{"formula": "Cd₂Mg₃S₃Se₂", "sg": "Imm2", "case": "biaxially strained by -1.6% in the (010) plane", "xc": "PET-MAD-S 1.6+D3(BJ) (machine-learned potential)", "energy relative to the unstrained cell [meV/atom]": 3.317, "mean in-plane stress, positive in tension [GPa]": -1.342}
{"formula": "Si₈C₂SnGe₅", "sg": "Fmm2", "case": "+2.25% [100]/[010] shear strain", "xc": "PET-OMat-S (machine-learned potential)", "energy relative to the unstrained cell [meV/atom]": 1.299, "shear stress [GPa]": 0.925}
{"formula": "LiAlSiGeO₆", "sg": "P2", "case": "biaxially strained by -0.5% in the (010) plane", "xc": "PET-OMat-S (machine-learned potential)", "energy relative to the unstrained cell [meV/atom]": 0.267, "mean in-plane stress, positive in tension [GPa]": -0.577}
{"formula": "Hg3Zn3S4Se2", "sg": "P3m1", "case": "-1.5% uniaxial strain along [11-20]", "xc": "PET-OMat-S+D3(BJ) (machine-learned potential)", "energy relative to the unstrained cell [meV/atom]": 0.886, "uniaxial stress, positive in tension [GPa]": -0.796}
{"formula": "ordered Cd₀.₂₅Hg₀.₇₅S", "sg": "P4̄3m", "case": "biaxially strained by +1.5% in the (110) plane", "xc": "DFT-PBEsol", "energy relative to the unstrained cell [meV/atom]": 2.842, "mean in-plane stress, positive in tension [GPa]": 1.272}
{"formula": "LaAlTiO₅", "sg": "C2/c", "case": "(001)-plane biaxial strain: +3%, cell clamped out of plane", "xc": "DFT-r2SCAN", "energy relative to the unstrained cell [meV/atom]": 20.65, "mean in-plane stress, positive in tension [GPa]": 8.618}
{"formula": "Ti₄RuAu", "sg": "P4/mmm", "case": "uniaxially strained by +3.6% along [001], zero transverse strain", "xc": "DFT-PBEsol", "remark": "doubtful", "energy relative to the unstrained cell [meV/atom]": 10.70}
{"formula": "V₃Cr₄", "sg": "R3̄", "case": "uniaxially strained by +1% along [0001], zero transverse strain", "xc": "MACE-MPA-0 (machine-learned potential)", "energy relative to the unstrained cell [meV/atom]": 1.272, "uniaxial stress, positive in tension [GPa]": 3.250}
{"formula": "CaSb", "sg": "P6₃/mmc", "case": "(0001)-plane biaxial strain: +4.5%, cell clamped out of plane", "xc": "TPSSh", "remark": "doubtful", "energy relative to the unstrained cell [meV/atom]": 32.51}
{"formula": "HfZr₃Ni₂Ge₂Si₂", "sg": "Cm", "case": "biaxially strained by -1.5% in the (010) plane", "xc": "DFT-PBEsol", "energy relative to the unstrained cell [meV/atom]": 5.853, "mean in-plane stress, positive in tension [GPa]": -4.061}
{"formula": "BaTa₂S₆", "sg": "C2/m", "case": "(100)-plane biaxial strain: +2%, cell clamped out of plane", "xc": "DFT-r2SCAN", "energy relative to the unstrained cell [meV/atom]": 6.353, "mean in-plane stress, positive in tension [GPa]": 1.905}
{"formula": "Ca₂NiAu₃Ga₄", "sg": "P4̄m2", "case": "biaxially strained by +2.4% in the (100) plane", "xc": "DFT-HSE06", "remark": "doubtful", "energy relative to the unstrained cell [meV/atom]": 7.390}
{"formula": "TiVN₂", "sg": "C2/m", "case": "uniaxially strained by +1.5% along [001], zero transverse strain", "xc": "CHGNet 0.3.0 (machine-learned potential)", "energy relative to the unstrained cell [meV/atom]": 1.713, "uniaxial stress, positive in tension [GPa]": 3.815}
{"formula": "LuZnPO", "sg": "R3̄m", "case": "uniaxial strain ∥ [0001]: -2.4%", "xc": "MACE-MPA-0 (machine-learned potential)", "energy relative to the unstrained cell [meV/atom]": 4.930, "uniaxial stress, positive in tension [GPa]": -4.070}
{"formula": "Pb₃SnSeTe₂S", "sg": "Pmm2", "case": "biaxially strained by -0.8% in the (001) plane", "xc": "DFT-r2SCAN", "remark": "doubtful: the cell may not be fully relaxed", "energy relative to the unstrained cell [meV/atom]": 1.509}
{"formula": "Pd₂Au₈InSn", "sg": "P1̄", "case": "(001)-plane biaxial strain: -2.25%, cell clamped out of plane", "xc": "PET-OMat-S (machine-learned potential)", "energy relative to the unstrained cell [meV/atom]": 15.93, "mean in-plane stress, positive in tension [GPa]": -6.675}
{"formula": "ilmenite-type CdSnO₃", "case": "uniaxial strain ∥ [11̄00]: -1.2%", "xc": "DFT-r2SCAN", "energy relative to the unstrained cell [meV/atom]": 1.051, "uniaxial stress, positive in tension [GPa]": -2.143}
{"formula": "RhGa", "sg": "P2₁3", "case": "(001)-plane biaxial strain: +2%, cell clamped out of plane", "xc": "DFT-r2SCAN", "energy relative to the unstrained cell [meV/atom]": 13.18, "mean in-plane stress, positive in tension [GPa]": 7.526}
{"formula": "N-Nb₂O₅", "case": "biaxially strained by -2.4% in the (001) plane", "xc": "DFT-PBEsol", "remark": "doubtful: the cell isn't fully relaxed", "energy relative to the unstrained cell [meV/atom]": 19.91, "mean in-plane stress, positive in tension [GPa]": -9.394}
{"formula": "Ti₉O₁₇", "sg": "P1̄", "case": "biaxially strained by -2% in the (010) plane", "xc": "PET-OMat-S (machine-learned potential)", "energy relative to the unstrained cell [meV/atom]": 9.105, "mean in-plane stress, positive in tension [GPa]": -6.896}
{"formula": "AgPS", "sg": "Pnma", "case": "+3% shear strain between [010] and [100]", "xc": "DFT-r2SCAN", "energy relative to the unstrained cell [meV/atom]": 0.284, "shear stress [GPa]": 0.154}
{"formula": "Al₃BAs₃Sb", "sg": "Amm2", "case": "uniaxial strain ∥ [001]: -1%", "xc": "DFT-r2SCAN", "energy relative to the unstrained cell [meV/atom]": 0.659, "uniaxial stress, positive in tension [GPa]": -0.952}
{"formula": "ordered AlP₀.₈Sb₀.₂", "sg": "R3m", "case": "uniaxial strain ∥ [0001]: -0.75%", "xc": "DFT-r2SCAN", "energy relative to the unstrained cell [meV/atom]": 0.602, "uniaxial stress, positive in tension [GPa]": -1.126}
{"formula": "Cs2KTiF6", "sg": "Fm-3m", "case": "-2.25% biaxial strain in the (111) plane", "xc": "PET-OMat-S (machine-learned potential)", "energy relative to the unstrained cell [meV/atom]": 3.010, "mean in-plane stress, positive in tension [GPa]": -1.144}
{"formula": "C14 Laves phase TiCr₂", "case": "biaxially strained by -2% in the (0001) plane", "xc": "PET-OMat-S (machine-learned potential)", "energy relative to the unstrained cell [meV/atom]": 9.445, "mean in-plane stress, positive in tension [GPa]": -5.755}
{"formula": "Pb₈S₅SeTe₂", "sg": "P2/m", "case": "uniaxial strain ∥ [001]: +4.5%", "xc": "SOGGA11", "energy relative to the unstrained cell [meV/atom]": 6.913, "uniaxial stress, positive in tension [GPa]": 1.957}
{"formula": "KMnCl3", "sg": "Pm-3m", "case": "-3% biaxial strain in the (111) plane, other dimensions held", "xc": "MACE-MPA-0 (machine-learned potential)", "energy relative to the unstrained cell [meV/atom]": 13.14, "mean in-plane stress, positive in tension [GPa]": -2.851}
{"formula": "titanite-type CaGe₂O₅", "sg": "C2/c", "case": "+5.4% [100]/[010] shear strain", "xc": "rigid-ion Morse (force field)", "energy relative to the unstrained cell [meV/atom]": 6.173, "shear stress [GPa]": 3.050}
{"formula": "tetragonal CaTiO₃", "case": "uniaxial strain ∥ [110]: -1.5%", "xc": "MACE-MPA-0 (machine-learned potential)", "energy relative to the unstrained cell [meV/atom]": 2.138, "uniaxial stress, positive in tension [GPa]": -4.026}
{"formula": "Ta₂W₃N₅", "sg": "Amm2", "case": "(001)-plane biaxial strain: +2%, cell clamped out of plane", "xc": "PET-OMat-S (machine-learned potential)", "energy relative to the unstrained cell [meV/atom]": 21.71, "mean in-plane stress, positive in tension [GPa]": 15.51}
{"formula": "ZrSnPt2Se8", "sg": "P1", "case": "+2% biaxial strain in the (001) plane", "xc": "rev-vdW-DF2", "energy relative to the unstrained cell [meV/atom]": 4.377, "mean in-plane stress, positive in tension [GPa]": 1.531}
{"formula": "BaCu₃O₄", "sg": "Cmmm", "case": "uniaxial strain ∥ [100]: -1.5%", "xc": "PET-OMat-S (machine-learned potential)", "energy relative to the unstrained cell [meV/atom]": 2.052, "uniaxial stress, positive in tension [GPa]": -2.802}